barium titanium oxide (P4mm, No. 99), (110)-oriented surface, tetragonal perovskite structure, 16.8 Å slab, relaxed in the 1×1 cell, a cut that shares one atomic plane's atoms between the two sides, with O outermost on both sides by r²SCAN (remark: in r2SCAN the structure is unstable, or nearly so, even before it's strained; may depend on the slab's thickness; may be a surface state) → E_vac − E_HOMO 5.96 eV
lead(II) selenide (Fm-3m, No. 225), (111)-oriented surface, slab thickness 17.8 Å, stepped termination, in-plane cell 4.37 Å × 7.57 Å by r²SCAN (remark: may depend on the slab's thickness; may be a surface state) → E_vac − E_HOMO 4.13 eV